Formula	Symmetry	Functional	Remark	Result
InGaAl3P5	R3m	DD-RSH-CAM	-	calculated band gap 1.91 eV
RbLi2BN2	I4/mmm	DFT (PBEsol)	doubtful: two programs disagree under PBEsol	lattice thermal conductivity along the c axis at 300 K 2.381 W/(m K)
HfZr4Zn3	P4/mmm	PET-OMat-S (machine-learned potential)	-	elastic constant C44 70.04 GPa; Poisson's ratio (Hill average) 0.326; longitudinal speed of sound in a polycrystal 4.471 km/s; transverse speed of sound in a polycrystal 2.272 km/s; elastic Debye temperature 280.4 K
Fe5Al3	Im-3m	DFT (LDA)	-	volume 10.9 Å³/atom
NaAu3TiS4	P-43m	GW (G₀W₀@HSE06)	-	calculated band gap 1.23 eV
Ta2V3	Fmmm	r2SCAN+SOC	-	density of states within about 0.2 eV of the Fermi level 1.322 states/eV per atom
YHfCu4Al2	P-6m2	hybrid DFT (HSE06)	-	volume 16.4 Å³/atom
Si4GeSn3	Cmm2	DFT (LDA)	-	density of states within about 0.2 eV of the Fermi level 0.024 states/eV per atom